Q: What does r2SCAN give for NiMg$_{5}$ (C2/m)?
A: The interband part of Im ε(ω) at a photon energy of 3 eV is 7.4 and the interband part of Im ε(ω) at a photon energy of 5 eV is 1.7.

Q: What does r2SCAN+rVV10 give for TiNiTe$_{2}$ (Pmna)?
A: The interband part of Im ε(ω) at a photon energy of 3 eV is 13 and the interband part of Im ε(ω) at a photon energy of 5 eV is 7.6.

Task: estimate the r2SCAN result for Ga$_{4}$Nb$_{2}$Ca (I4/mmm).
Answer: interband part of Im ε(ω) at a photon energy of 0.5 eV 46, interband part of Im ε(ω) at a photon energy of 0.75 eV 40, interband part of Im ε(ω) at a photon energy of 1 eV 28, interband part of Im ε(ω) at a photon energy of 1.25 eV 24, interband part of Im ε(ω) at a photon energy of 1.5 eV 17 and interband part of Im ε(ω) at a photon energy of 2 eV 16

Task: estimate the r2SCAN result for tin (Pm$\bar{3}$m).
Answer: interband part of Im ε(ω) at a photon energy of 3 eV 2.4 and interband part of Im ε(ω) at a photon energy of 5 eV 4.4

Q: What does r2SCAN give for Ga$_{3}$Pd$_{4}$La$_{2}$Ca (P$\bar{4}$m2)?
A: The interband part of Im ε(ω) at a photon energy of 0.5 eV is 94, the interband part of Im ε(ω) at a photon energy of 0.75 eV is 48, the interband part of Im ε(ω) at a photon energy of 1 eV is 35, the interband part of Im ε(ω) at a photon energy of 1.25 eV is 22, the interband part of Im ε(ω) at a photon energy of 1.5 eV is 16 and the interband part of Im ε(ω) at a photon energy of 2 eV is 11.

Task: estimate the r2SCAN result for Ni$_{2}$LaCaSb$_{2}$ (P6$_{3}$/mmc).
Answer: interband part of Im ε(ω) at a photon energy of 3 eV 7.5 and interband part of Im ε(ω) at a photon energy of 5 eV 8.9

Task: estimate the r2SCAN result for Ga$_{5}$RuCa (P4/mmm).
Answer: interband part of Im ε(ω) at a photon energy of 0.5 eV 41, interband part of Im ε(ω) at a photon energy of 0.75 eV 40, interband part of Im ε(ω) at a photon energy of 1 eV 30, interband part of Im ε(ω) at a photon energy of 1.25 eV 30, interband part of Im ε(ω) at a photon energy of 1.5 eV 31 and interband part of Im ε(ω) at a photon energy of 2 eV 25

Q: What does r2SCAN give for Ni3PtN (Pm-3m)?
A: The interband part of Im ε(ω) at a photon energy of 3 eV is 12 and the interband part of Im ε(ω) at a photon energy of 5 eV is 9.6.

Q: What does r2SCAN give for Mg3NiPd2Ga3 (P-62m)?
A: The interband part of Im ε(ω) at a photon energy of 3 eV is 10 and the interband part of Im ε(ω) at a photon energy of 5 eV is 5.5.

Task: estimate the r2SCAN result for Co3Ni (P63/mmc).
Answer: interband part of Im ε(ω) at a photon energy of 3 eV 15 and interband part of Im ε(ω) at a photon energy of 5 eV 4.2

Q: What does r2SCAN give for Al$_{4}$Ba (I4/mmm)?
A: The interband part of Im ε(ω) at a photon energy of 3 eV is 17 and the interband part of Im ε(ω) at a photon energy of 5 eV is 4.2.

Q: What does r2SCAN give for AlRh$_{4}$Mg$_{3}$ (P4/mmm)?
A: The interband part of Im ε(ω) at a photon energy of 3 eV is 8.9 and the interband part of Im ε(ω) at a photon energy of 5 eV is 5.1.

Q: What does r2SCAN give for ZnAu$_{4}$Mg$_{2}$Sr (R$\bar{3}$m)?
A: The interband part of Im ε(ω) at a photon energy of 0.5 eV is 66, the interband part of Im ε(ω) at a photon energy of 0.75 eV is 37, the interband part of Im ε(ω) at a photon energy of 1 eV is 25, the interband part of Im ε(ω) at a photon energy of 1.25 eV is 39, the interband part of Im ε(ω) at a photon energy of 1.5 eV is 30 and the interband part of Im ε(ω) at a photon energy of 2 eV is 24.

Task: estimate the r2SCAN result for Ga$_{3}$Hf$_{5}$ (P6$_{3}$/mcm).
Answer: interband part of Im ε(ω) at a photon energy of 0.5 eV 30, interband part of Im ε(ω) at a photon energy of 0.75 eV 26, interband part of Im ε(ω) at a photon energy of 1 eV 28, interband part of Im ε(ω) at a photon energy of 1.25 eV 29, interband part of Im ε(ω) at a photon energy of 1.5 eV 25 and interband part of Im ε(ω) at a photon energy of 2 eV 24

Task: estimate the r2SCAN result for Ni$_{4}$CaSrSi$_{2}$ (P$\bar{6}$m2).
Answer: interband part of Im ε(ω) at a photon energy of 0.5 eV 13, interband part of Im ε(ω) at a photon energy of 0.75 eV 5.8, interband part of Im ε(ω) at a photon energy of 1 eV 4.9, interband part of Im ε(ω) at a photon energy of 1.25 eV 9.6, interband part of Im ε(ω) at a photon energy of 1.5 eV 14 and interband part of Im ε(ω) at a photon energy of 2 eV 9.5

Q: What does r2SCAN+rVV10 give for beta-gold monoselenide?
A: The interband part of Im ε(ω) at a photon energy of 0.5 eV is 0.00, the interband part of Im ε(ω) at a photon energy of 0.75 eV is 0.03, the interband part of Im ε(ω) at a photon energy of 1 eV is 3.0, the interband part of Im ε(ω) at a photon energy of 1.25 eV is 7.5, the interband part of Im ε(ω) at a photon energy of 1.5 eV is 18 and the interband part of Im ε(ω) at a photon energy of 2 eV is 20.

Task: estimate the r2SCAN+rVV10 result for Sc$_{5}$SbTe$_{4}$ (I4/m).
Answer: interband part of Im ε(ω) at a photon energy of 0.5 eV 9.5, interband part of Im ε(ω) at a photon energy of 0.75 eV 5.5, interband part of Im ε(ω) at a photon energy of 1 eV 4.3, interband part of Im ε(ω) at a photon energy of 1.25 eV 4.4, interband part of Im ε(ω) at a photon energy of 1.5 eV 3.6 and interband part of Im ε(ω) at a photon energy of 2 eV 4.8

Task: estimate the r2SCAN result for GaZnCr$_{4}$C$_{2}$ (P$\bar{6}$m2).
Answer: interband part of Im ε(ω) at a photon energy of 3 eV 13 and interband part of Im ε(ω) at a photon energy of 5 eV 13

Q: What does r2SCAN give for Pd$_{4}$ScLa$_{2}$Sb$_{3}$ (P$\bar{4}$m2)?
A: The interband part of Im ε(ω) at a photon energy of 0.5 eV is 40, the interband part of Im ε(ω) at a photon energy of 0.75 eV is 30, the interband part of Im ε(ω) at a photon energy of 1 eV is 23, the interband part of Im ε(ω) at a photon energy of 1.25 eV is 25, the interband part of Im ε(ω) at a photon energy of 1.5 eV is 22 and the interband part of Im ε(ω) at a photon energy of 2 eV is 14.

Task: estimate the r2SCAN result for SnPd$_{6}$Ba$_{2}$Ge (C2/m).
Answer: interband part of Im ε(ω) at a photon energy of 0.5 eV 32, interband part of Im ε(ω) at a photon energy of 0.75 eV 23, interband part of Im ε(ω) at a photon energy of 1 eV 19, interband part of Im ε(ω) at a photon energy of 1.25 eV 17, interband part of Im ε(ω) at a photon energy of 1.5 eV 17 and interband part of Im ε(ω) at a photon energy of 2 eV 16

Q: What does r2SCAN+rVV10 give for PuAs (Fm-3m)?
A: The interband part of Im ε(ω) at a photon energy of 0.5 eV is 25, the interband part of Im ε(ω) at a photon energy of 0.75 eV is 21, the interband part of Im ε(ω) at a photon energy of 1 eV is 14, the interband part of Im ε(ω) at a photon energy of 1.25 eV is 11, the interband part of Im ε(ω) at a photon energy of 1.5 eV is 11 and the interband part of Im ε(ω) at a photon energy of 2 eV is 8.8.

Task: estimate the r2SCAN result for Ni$_{5}$Co (Cmmm).
Answer: interband part of Im ε(ω) at a photon energy of 3 eV 12 and interband part of Im ε(ω) at a photon energy of 5 eV 3.7

Task: estimate the r2SCAN+rVV10 result for Ag2SnTe3 (Imm2).
Answer: interband part of Im ε(ω) at a photon energy of 0.5 eV 6.3, interband part of Im ε(ω) at a photon energy of 0.75 eV 8.0, interband part of Im ε(ω) at a photon energy of 1 eV 7.2, interband part of Im ε(ω) at a photon energy of 1.25 eV 6.9, interband part of Im ε(ω) at a photon energy of 1.5 eV 7.7 and interband part of Im ε(ω) at a photon energy of 2 eV 4.8

Task: estimate the r2SCAN result for AlRh$_{4}$La$_{2}$Si$_{3}$ (P$\bar{4}$m2).
Answer: interband part of Im ε(ω) at a photon energy of 0.5 eV 66, interband part of Im ε(ω) at a photon energy of 0.75 eV 55, interband part of Im ε(ω) at a photon energy of 1 eV 37, interband part of Im ε(ω) at a photon energy of 1.25 eV 25, interband part of Im ε(ω) at a photon energy of 1.5 eV 20 and interband part of Im ε(ω) at a photon energy of 2 eV 13